| Crystal | System | Functional | Remark | Result |
|---|---|---|---|---|
| amorphous In-Ga-Zn oxide (In:Ga:Zn = 2:2:1) | O atom (bonded to 2 In, 1 Ga and 1 Zn at 1.88 to 2.36 Å), defect-free, quenched sample 2 | r2SCAN | such values missed their lab check; a learned potential made the glass | C_Q (e²qQ/h) of ¹⁷O -2.53 MHz; asymmetry parameter η of the electric field gradient tensor 0.87 |
| a-In-Zn-O (cation ratio In:Zn = 5:1) | O atom (bonded to 3 In at 2.02 to 2.13 Å), quenched, defect-free, sample ID 2 | r2SCAN with semicore states | such values missed their lab check; a learned potential made the glass | C_Q (e²qQ/h) of ¹⁷O 4.35 MHz |
| amorphous In-Ga-Zn-O (In:Ga:Zn = 3:1:2) | O atom (bonded to 1 In, 1 Ga and 2 Zn at 1.86 to 2.21 Å), quenched, defect-free, sample ID 2 | r2SCAN | such values missed their lab check; a learned potential made the glass | C_Q (e²qQ/h) of ¹⁷O -3.10 MHz; asymmetry parameter η of the electric field gradient tensor 0.80 |
| amorphous In-Ga-Zn oxide (In:Ga:Zn = 2:1:1) | O atom (bonded to 1 In and 2 Ga; 3.25 Å from the defect) at an O vacancy holding one H (charge -1; as H on metal; the missing O was bonded to 2 In and 1 Ga; nearest metals Ga at 1.5 Å, In at 1.7 Å, In at 2.3 Å, Ga at 3.8 Å and In at 3.9 Å) | HSE06 on r2SCAN geometries | such values missed their lab check; a learned potential made the glass; metals trap two of the electrons, and in HSE06 such forms are almost never as stable as charge +1 | C_Q (e²qQ/h) of ¹⁷O 5.12 MHz |
| low-density a-InGaZnO4 (ρ = 4.75 g/cm³) | O atom (bonded to 2 In and 2 Zn; 2.71 Å from the defect) at an O vacancy (charge +2; the missing O was bonded to 1 In and 3 Zn; nearest metals In at 2.0 Å, Zn at 2.0 Å, Zn at 2.3 Å, Zn at 3.1 Å and Zn at 3.2 Å) | r2SCAN | such values missed their lab check; a learned potential made the glass | C_Q (e²qQ/h) of ¹⁷O -2.92 MHz; asymmetry parameter η of the electric field gradient tensor 0.82 |
| a-In2O3 | O atom (bonded to 4 In at 2.09 to 2.32 Å) (the lower in coupling of 2 such), quenched, defect-free, sample ID 2 | r2SCAN | such values missed their lab check; a learned potential made the glass | C_Q (e²qQ/h) of ¹⁷O -2.02 MHz; asymmetry parameter η of the electric field gradient tensor 0.32 |
| amorphous In-Ga-Zn-O (In:Ga:Zn = 2:1:2) | O atom (bonded to 1 In and 3 Zn; 2.68 Å from the defect) at interstitial H (charge -1; as a hydroxyl; nearest metals Zn at 2.3 Å, Zn at 2.4 Å, In at 2.5 Å, In at 2.7 Å and In at 3.3 Å) | HSE06 on r2SCAN geometries | such values missed their lab check; a learned potential made the glass; metals trap two of the electrons, and in HSE06 such forms are almost never as stable as charge +1; includes a lasting rearrangement of the glass | C_Q (e²qQ/h) of ¹⁷O 3.70 MHz |
| amorphous In-Ga-Zn oxide (In:Ga:Zn = 5:1:6) | O atom (bonded to 2 In and 2 Zn at 1.97 to 2.25 Å), defect-free, quenched sample 1 | LAK on r2SCAN geometries | such values missed their lab check; a learned potential made the glass | C_Q (e²qQ/h) of ¹⁷O -2.10 MHz |
| amorphous In-Ga-Zn-O (In:Ga:Zn = 1:3:6) | O atom (bonded to 1 In and 3 Zn at 1.92 to 2.14 Å), quenched, defect-free, sample ID 3 | HSE06 on r2SCAN geometries | such values missed their lab check; a learned potential made the glass | C_Q (e²qQ/h) of ¹⁷O -1.95 MHz |
| a-In-Ga-O (cation ratio In:Ga = 3:1) | O atom (bonded to 4 In; 3.77 Å from the defect) at interstitial H (charge +1; as a hydroxyl; nearest metals In at 2.4 Å, Ga at 2.7 Å, In at 2.7 Å, In at 2.8 Å and In at 2.9 Å) | r2SCAN | such values missed their lab check; a learned potential made the glass | C_Q (e²qQ/h) of ¹⁷O 1.54 MHz; asymmetry parameter η of the electric field gradient tensor 0.55 |
| amorphous Ga-Zn oxide (Ga:Zn = 1:5) | O atom (bonded to 4 Zn; 3.51 Å from the defect) at interstitial H (charge -1; as a hydroxyl; nearest metals Zn at 2.4 Å, Zn at 2.4 Å, Zn at 2.4 Å, Ga at 2.9 Å and Zn at 2.9 Å) | r2SCAN | such values missed their lab check; a learned potential made the glass; metals trap two of the electrons, and in HSE06 such forms are almost never as stable as charge +1 | C_Q (e²qQ/h) of ¹⁷O -0.84 MHz; asymmetry parameter η of the electric field gradient tensor 0.13 |
| a-In-Zn-O (cation ratio In:Zn = 1:1) | O atom (bonded to 1 In and 3 Zn; 2.95 Å from the defect) at an O vacancy holding one H (charge +1; as H on metal; the missing O was bonded to 3 In and 1 Zn; nearest metals Zn at 2.0 Å, In at 2.2 Å, In at 2.2 Å, In at 2.7 Å and Zn at 3.3 Å) | HSE06 on r2SCAN geometries | such values missed their lab check; a learned potential made the glass | C_Q (e²qQ/h) of ¹⁷O -1.58 MHz |
| amorphous In-Ga oxide (In:Ga = 1:5) | O atom (bonded to 3 Ga at 1.80 to 1.94 Å), defect-free, quenched sample 1 | r2SCAN | such values missed their lab check; a learned potential made the glass | C_Q (e²qQ/h) of ¹⁷O 4.03 MHz; asymmetry parameter η of the electric field gradient tensor 0.59 |
| amorphous In-Ga oxide (In:Ga = 1:1) | O atom (bonded to 3 In and 1 Ga; to 3 In without the defect; 3.60 Å from the defect) at an O vacancy (charge 0; the missing O was bonded to 1 In and 2 Ga; nearest metals Ga at 1.6 Å, In at 2.2 Å, Ga at 3.1 Å, Ga at 3.7 Å and In at 3.8 Å) | HSE06 on r2SCAN geometries | such values missed their lab check; a learned potential made the glass | C_Q (e²qQ/h) of ¹⁷O -4.32 MHz |
| amorphous In-Ga-Zn-O (In:Ga:Zn = 3:2:1) | O atom (bonded to 2 Ga and 2 Zn at 1.83 to 2.16 Å), quenched, defect-free, sample ID 1 | r2SCAN | such values missed their lab check; a learned potential made the glass | C_Q (e²qQ/h) of ¹⁷O -3.12 MHz; asymmetry parameter η of the electric field gradient tensor 0.28 |
| amorphous In-Ga-Zn-O (In:Ga:Zn = 1:1:4) | O atom (bonded to 3 In and 1 Zn; 3.35 Å from the defect) at an O vacancy (charge +2; the missing O was bonded to 2 In and 2 Zn; nearest metals Zn at 2.4 Å, In at 2.4 Å, In at 2.4 Å, Zn at 2.9 Å and Zn at 3.4 Å) | LAK on r2SCAN geometries | such values missed their lab check; a learned potential made the glass | C_Q (e²qQ/h) of ¹⁷O -2.37 MHz |
| a-Ga2O3 | O atom (bonded to 3 Ga; 2.43 Å from the defect) at an O vacancy holding two H (charge 0; as two H on metals; the missing O was bonded to 4 Ga; nearest metals Ga at 1.8 Å, Ga at 2.1 Å, Ga at 2.2 Å, Ga at 2.3 Å and Ga at 3.2 Å) | r2SCAN | such values missed their lab check; a learned potential made the glass | C_Q (e²qQ/h) of ¹⁷O 7.49 MHz; asymmetry parameter η of the electric field gradient tensor 0.13 |
| a-Ga-Zn-O (cation ratio Ga:Zn = 5:1) | O atom (bonded to 3 Ga at 1.85 to 1.97 Å) (the higher in coupling of 2 such), quenched, defect-free, sample ID 2 | HSE06 on r2SCAN geometries | such values missed their lab check; a learned potential made the glass | C_Q (e²qQ/h) of ¹⁷O 6.25 MHz |
| amorphous In-Ga-Zn oxide (In:Ga:Zn = 5:1:3) | O atom (bonded to 4 In; 3.23 Å from the defect) at interstitial H (charge +1; as a hydroxyl; nearest metals In at 2.5 Å, In at 2.7 Å, Zn at 2.8 Å, In at 2.9 Å and In at 3.0 Å) | LAK on r2SCAN geometries | such values missed their lab check; a learned potential made the glass | C_Q (e²qQ/h) of ¹⁷O -1.01 MHz |
| amorphous In-Ga-Zn oxide (In:Ga:Zn = 1:2:1) | O atom (bonded to 1 In and 2 Ga; 3.25 Å from the defect) at interstitial H (charge +1; as a hydroxyl; nearest metals Ga at 2.4 Å, In at 2.6 Å, In at 2.7 Å, In at 2.9 Å and In at 3.0 Å) | r2SCAN | such values missed their lab check; a learned potential made the glass | C_Q (e²qQ/h) of ¹⁷O 4.51 MHz; asymmetry parameter η of the electric field gradient tensor 0.53 |
| amorphous In-Ga-Zn-O (In:Ga:Zn = 3:1:1) | O atom (bonded to 4 In; 2.65 Å from the defect) at an O vacancy holding two H (charge +2; as one H on metal and a hydroxyl; the missing O was bonded to 1 In and 3 Zn; nearest metals In at 2.0 Å, Zn at 2.1 Å, Zn at 2.3 Å, Zn at 2.8 Å and Zn at 3.1 Å) | r2SCAN | such values missed their lab check; a learned potential made the glass | C_Q (e²qQ/h) of ¹⁷O 3.51 MHz; asymmetry parameter η of the electric field gradient tensor 0.69 |
| amorphous In-Ga-Zn-O (In:Ga:Zn = 4:2:3) | O atom (neighbours Ga at 1.87 Å (which has 4 O), Ga at 1.90 Å (4 O), In at 2.23 Å (5 O), In at 2.62 Å (5 O); 2.4 Å from the defect) at an O vacancy holding one H (charge +1; as H on metal; the missing O was bonded to 3 In; nearest metals In at 2.0 Å, In at 2.2 Å, In at 2.2 Å, Ga at 3.0 Å and Zn at 3.1 Å) | r2SCAN | such values missed their lab check; a learned potential made the glass | C_Q (e²qQ/h) of ¹⁷O 3.12 MHz; asymmetry parameter η of the electric field gradient tensor 0.68 |
| amorphous In-Ga-Zn-O (In:Ga:Zn = 4:1:1) | O atom (bonded to 1 In, 1 Ga and 1 Zn; to 2 In, 1 Ga and 1 Zn without the defect; 3.15 Å from the defect) at an O vacancy (charge 0; the missing O was bonded to 2 In, 1 Ga and 1 Zn; nearest metals Ga at 1.3 Å, In at 2.0 Å, In at 2.4 Å, Zn at 2.5 Å and In at 3.5 Å) | LAK on r2SCAN geometries | such values missed their lab check; a learned potential made the glass | C_Q (e²qQ/h) of ¹⁷O 3.64 MHz |
| amorphous In-Ga-Zn-O (In:Ga:Zn = 1:1:2) | O atom (bonded to 2 In and 2 Zn at 1.92 to 2.22 Å), quenched, defect-free, sample ID 5 | r2SCAN with semicore states | such values missed their lab check; a learned potential made the glass | C_Q (e²qQ/h) of ¹⁷O -2.19 MHz |